First-principles data

crystal & space group & theory & result \\
\hline
hexagonal zinc thioindate & P6$_3$mc & r²SCAN+rVV10, averaged at 300 K & average effective mass of holes 0.81 m_e \\
B1 N1 O1 Sr1 & P2$_1$/c & r²SCAN, averaged at 300 K & average effective mass of holes 8.06 m_e \\
Cl1 Ga3 Te4 & Cm & r²SCAN+rVV10, averaged at 300 K & average effective mass of holes 0.66 m_e \\
Cd1 O6 Si2 Sr1 & C2/c & r²SCAN, averaged at 300 K & average effective mass of holes 2.93 m_e \\
beta-BiI & C2/m & r²SCAN+rVV10, averaged at 300 K & average effective mass of holes 0.78 m_e \\
MoO3 & Cm & r²SCAN+D4, averaged at 300 K & average effective mass of holes 1.79 m_e \\
Ag1 As1 Br6 K2 & Fm-3m & r²SCAN+rVV10, averaged at 300 K & average effective mass of holes 0.34 m_e \\
Cl1 Sc1 Te1 & C2/m & r²SCAN+rVV10, averaged at 300 K & average effective mass of holes 0.65 m_e \\
ordered Ba$_{0.5}$Sr$_{0.5}$CaSn & P4mm & r²SCAN+rVV10, averaged at 300 K & average effective mass of holes 0.86 m_e \\
Si5H3Cl & P3 & a calculation of effective masses (r²SCAN on HSE06+D3's structure, without spin-orbit coupling) & average effective mass of holes 0.73 m_e; electron DOS mass 3.33 m_e; electron effective mass in the lightest direction 0.24 m_e; electron effective mass in the heaviest direction 48.57 m_e; vertical energy gap from the conduction band edge to the next band up 0.86 eV; DOS effective mass m$_d$* for holes 1.57 m_e \\
Al1 I5 Pb1 & I-4 & r²SCAN+rVV10, averaged at 300 K & average effective mass of holes 0.34 m_e \\
Al1 Au1 S2 & R-3m & r²SCAN+rVV10, averaged at 300 K & average effective mass of holes 0.66 m_e \\
Al1 Ge1 Te1 & R-3m & r²SCAN+rVV10, averaged at 300 K & average effective mass of holes 0.34 m_e \\
Ca1 Cl5 Ge3 H1 & P3m1 & r²SCAN, averaged at 300 K & average effective mass of holes 0.48 m_e \\
As1 Br3 Ca1 Ge1 & P3m1 & r²SCAN+rVV10, averaged at 300 K & average effective mass of holes 0.85 m_e \\
molybdomenite (lead(II) selenite) & - & r²SCAN+rVV10, averaged at 300 K & average effective mass of holes 1.95 m_e \\